β-GaS [P63/mmc], Zn substituting for Ga, under +0.8% of biaxial strain in the (0001) plane, 1 in 16
functional: LDA
remark: doubtful
net spin moment of the cell: 0.198 μB
largest spin moment on one atom: 0.027 μB

rocksalt MgS, neutral Mgᵢ, 54-atom cell
functional: LAK
remark: doubtful: the moment doesn't fit the electron count, so bands are partly filled on this k-mesh
net spin moment of the cell: 1.25 μB
largest spin moment on one atom: 0.054 μB

AlYO₃ [R32], Ti_Y, 25% Ti
functional: PBEsol
net spin moment of the cell: 0.998 μB
largest spin moment on one atom: 0.754 μB

Zn3S2Se [P3m1], As substituting for S (site 2 of 2), 1 in 8
functional: PBEsol
remark: doubtful: the moment doesn't fit the electron count, so bands are partly filled on this k-mesh
net spin moment of the cell: 0.555 μB
largest spin moment on one atom: 0.099 μB

Sb₄Se₃Te₃ [Pm], neutral Se_Sb (next to 4 Se and 2 Te), 40-atom cell
functional: PBE+D3(BJ)
remark: doubtful
net spin moment of the cell: 0.303 μB
largest spin moment on one atom: 0.058 μB

ZnSiO₃ [Imm2], P_O (site 3 of 4), 1 in 30
functional: r²SCAN+D3(BJ)
net spin moment of the cell: 1 μB
largest spin moment on one atom: 0.292 μB

alpha-LiAlO2 [R-3m], Pb substituting for Al, under +1% of biaxial strain in the (0001) plane ({111} on the underlying cubic axes), 1 in 13
functional: LAK
net spin moment of the cell: 1 μB
largest spin moment on one atom: 0.289 μB

spinel Cr₂CdSe₄, neutral Cd_Cr, 28-atom cell
functional: revTPSS
net spin moment of the cell: 20.02 μB
largest spin moment on one atom: 3.045 μB